- β-gallia, hydrogen interstitial next to an oxygen vacancy, O sublattice position coordinated by 3 Ga atoms, mean separation 1.91 Å, total spin magnetization 0 μB (charge state +3), 1 μB (charge state +2), metastable state of the +3 defect: HISS (remark: it has rearranged away from the named sites; one charge is never the lowest (negative U); the pair isn't bound at some charges; the host also self-traps holes; such values missed their lab check) photon energy of vertical emission on hole capture at charge +2, if radiative 0.98 eV
- 4H-carborundum, rhodium interstitial, net spin moment: 1 μB for charge +2, 2 μB for charge +1: hybrid DFT (HSE06) (remark: the spin is unsure; such energies were too low in their lab check) vertical luminescence energy for conduction-band electron capture, initial defect charge +2 1.60 eV, vertical excitation energy from the defect level to the CBM, initial charge state +1 2.47 eV, photon energy of vertical emission on hole capture at charge +1, if radiative 0.67 eV, vertical excitation energy from the VBM to the defect level, initial charge state +2 1.54 eV
- monoclinic hafnium dioxide (space group #14), tellurium atom occupying an oxygen lattice site, O sublattice position coordinated by 4 Hf atoms, mean separation 2.20 Å, total spin magnetization 1 μB (charge state +5), 0 μB (charge state +4), metastable state of the +4 defect: DD-r2SCAN (remark: it has rearranged away from the named sites; one charge is never the lowest (negative U); an unsure charge correction; such values missed their lab check) vertical luminescence energy for conduction-band electron capture, initial defect charge +5 4.04 eV, vertical excitation energy from the defect level to the CBM, initial charge state +4 5.93 eV
- monoclinic zirconium oxide (space group #14), chromium atom occupying a zirconium lattice site, net spin moment: 2 μB for charge 0, 3 μB for charge -1: hybrid DFT (HSE06) (remark: such energies were too low in their lab check) vertical luminescence energy for conduction-band electron capture, initial defect charge 0 2.42 eV, vertical excitation energy from the defect level to the CBM, initial charge state -1 4.84 eV
- elemental silicon, sodium interstitial next to platinum at a substitutional site, net spin moment: 1 μB for charge 0, 0 μB for charge -1: HISS (remark: the spin is unsure; such values missed their lab check) vertical luminescence energy for conduction-band electron capture, initial defect charge 0 0.20 eV, vertical excitation energy from the defect level to the CBM, initial charge state -1 0.51 eV, photon energy of vertical emission on hole capture at charge -1, if radiative 0.92 eV, vertical excitation energy from the VBM to the defect level, initial charge state 0 1.22 eV
- alpha-quartz silicon dioxide, iridium interstitial, spin state with total moment 0 μB for defect charge +3 and 1 μB for defect charge +2, metastable form of the defect at charge +2: HISS (remark: a lower electronic state was found; an unsure charge correction; such values missed their lab check) vertical luminescence energy for conduction-band electron capture, initial defect charge +3 6.25 eV, vertical excitation energy from the VBM to the defect level, initial charge state +3 2.72 eV
- gallium(III) nitride, rhenium atom occupying a gallium lattice site, net spin moment: 2 μB for charge +2, 1 μB for charge +1: DFT (r2SCAN) (remark: such energies were too low in their lab check) vertical luminescence energy for conduction-band electron capture, initial defect charge +2 0.25 eV, vertical excitation energy from the defect level to the CBM, initial charge state +1 1.28 eV, photon energy of vertical emission on hole capture at charge +1, if radiative 1.09 eV, vertical excitation energy from the VBM to the defect level, initial charge state +2 2.12 eV
- indium gallium zinc oxide (space group #10), gallium vacancy, ordered cation arrangement, net magnetization 1 μB (q = -2), 0 μB (q = -3): DD-r2SCAN (remark: one charge is never the lowest (negative U); the same atoms are lower as another defect; such values missed their lab check) vertical luminescence energy for conduction-band electron capture, initial defect charge -2 0.38 eV, vertical excitation energy from the defect level to the CBM, initial charge state -3 2.90 eV, photon energy of vertical emission on hole capture at charge -3, if radiative 1.18 eV, vertical excitation energy from the VBM to the defect level, initial charge state -2 3.70 eV
- β-trisilicon tetranitride (space group #176), silver atom occupying a silicon lattice site, net spin moment: 4 μB for charge +1, 3 μB for charge 0: DD-r2SCAN (remark: the spin is unsure; such values missed their lab check) vertical luminescence energy for conduction-band electron capture, initial defect charge +1 5.50 eV, vertical excitation energy from the defect level to the CBM, initial charge state 0 6.73 eV, photon energy of vertical emission on hole capture at charge 0, if radiative 0.22 eV, vertical excitation energy from the VBM to the defect level, initial charge state +1 1.45 eV
- HfZrO4 (space group Pc), Cu on Hf's site, net spin 1 μB at charge -2 and 0 μB at charge -3: HISS (remark: such values missed their lab check) vertical luminescence energy for conduction-band electron capture, initial defect charge -2 0.73 eV, vertical excitation energy from the defect level to the CBM, initial charge state -3 3.11 eV
- α-Al2O3 (space group R-3c), interstitial C, net spin 1 μB at charge -1 and 0 μB at charge -2: DFT (r2SCAN) (remark: such energies were too low in their lab check) vertical luminescence energy for conduction-band electron capture, initial defect charge -1 0.48 eV, vertical excitation energy from the defect level to the CBM, initial charge state -2 4.04 eV, photon energy of vertical emission on hole capture at charge -2, if radiative 3.11 eV, vertical excitation energy from the VBM to the defect level, initial charge state -1 6.67 eV
- zircon-type hafnium orthosilicate, silicon vacancy, net spin moment: 2 μB for charge -2, 1 μB for charge -3: DD-r2SCAN (remark: one charge is never the lowest (negative U); the spin is unsure; such values missed their lab check) vertical luminescence energy for conduction-band electron capture, initial defect charge -2 3.26 eV, vertical excitation energy from the defect level to the CBM, initial charge state -3 6.66 eV, photon energy of vertical emission on hole capture at charge -3, if radiative 1.92 eV, vertical excitation energy from the VBM to the defect level, initial charge state -2 5.32 eV
- wurtzite AlN (space group P63mc), Zr on Al's site, net spin 1 μB at charge 0 and 2 μB at charge -1: DD-r2SCAN (remark: such values missed their lab check) vertical luminescence energy for conduction-band electron capture, initial defect charge 0 0.12 eV, vertical excitation energy from the defect level to the CBM, initial charge state -1 1.66 eV, photon energy of vertical emission on hole capture at charge -1, if radiative 4.98 eV, vertical excitation energy from the VBM to the defect level, initial charge state 0 6.53 eV
- zinc-blende SiGe (space group F-43m), vacancy of Si, an ordered alloy, net spin 2 μB at charge 0 and 3 μB at charge -1, in a metastable form at charge 0: DFT (r2SCAN) (remark: the spin is unsure; such energies were too low in their lab check) vertical luminescence energy for conduction-band electron capture, initial defect charge 0 0.50 eV, vertical excitation energy from the defect level to the CBM, initial charge state -1 0.58 eV, photon energy of vertical emission on hole capture at charge -1, if radiative 0.19 eV, vertical excitation energy from the VBM to the defect level, initial charge state 0 0.27 eV
- indium(III) phosphide, indium vacancy, net spin moment: 2 μB for charge -1, 1 μB for charge -2: HISS (remark: the same atoms are lower as another defect; the spin is unsure; such values missed their lab check) vertical luminescence energy for conduction-band electron capture, initial defect charge -1 0.28 eV, vertical excitation energy from the defect level to the CBM, initial charge state -2 1.15 eV, photon energy of vertical emission on hole capture at charge -2, if radiative 0.57 eV, vertical excitation energy from the VBM to the defect level, initial charge state -1 1.45 eV
- germanium, hydrogen interstitial next to a vacancy, net spin moment: 0 μB for charge -1, 1 μB for charge -2: hybrid DFT (HSE06) (remark: the spin is unsure; such energies were too low in their lab check) vertical luminescence energy for conduction-band electron capture, initial defect charge -1 0.31 eV, vertical excitation energy from the defect level to the CBM, initial charge state -2 0.44 eV, photon energy of vertical emission on hole capture at charge -2, if radiative 0.35 eV, vertical excitation energy from the VBM to the defect level, initial charge state -1 0.48 eV